DFT results

With one-shot HSE06 on r²SCAN+rVV10 orbitals and geometries, we obtain for a free-standing rutile (P42/mnm) SnO2(110) slab with 6 cation layers (2×1 supercell, non-passivated, 2 In_Sn and 1 V_O in each 43 Å² cell, dopants placed in the outermost cation layer) (remark: not checked against measurements) a solution energy (taking up bixbyite In2O3 and giving off rutile SnO2) of -0.039 eV per In. Calculations on a free-standing Hf0.5Zr0.5O2 slab (parent phase: tetragonal P42/nmc, orientation: (101), cation layers: 6) (3.6 × 3.6 × 5.2 Å cell for indexing, Hf and Zr alternating by plane, bare, 2 In replacing Hf and 1 V_O per 45 Å² cell, dopants in the middle layers of the film) with PBEsol on r²SCAN+rVV10 geometries (remark: not checked against measurements; the doped film is only metastable; includes a rearrangement of a face) yield an E_sol per In (bixbyite In2O3 → monoclinic HfO2) of 0.576 eV per In and an absolute change in vacuum-level offset upon doping of 0.29 eV.